c-boron nitride, antisite nitrogen on the boron sublattice (NB), charge +1, spin 1/2, about C3v symmetry, nucleus: B with 4 N at 1.51 to 1.57 Å, 1.51 Å from the atom with the most spin, mean of 3 alike / r2SCAN on HSE06 geometries (remark: the sign means little, as η is near 1) / boron-11 quadrupole coupling constant (QCC): -0.34 MHz